First-principles data

Task: estimate the r2SCAN+rVV10 result for the band of the bend of CH bonded to two C and Hf (mixed with the C-C stretch of CH bonded to two C and Hf; the 3rd highest in wavenumber of 6 such; 4 modes per cell) at the reacting site before the step O-Hf(C5H5)2Cl* + H2O → O-Hf(C5H5)2(OH)* + HCl (earlier: HfCp2Cl2 binds at O-H and loses Cl as HCl) on α-cristobalite SiO2(101) with a single-silanol density of 4.9 nm⁻² (A_cell = 1.6 nm²) (remark: such values missed their lab check in r2SCAN+rVV10).
Answer: harmonic wavenumber of the band's lowest mode 1080 cm-1 and harmonic wavenumber of the band's highest mode 1092 cm-1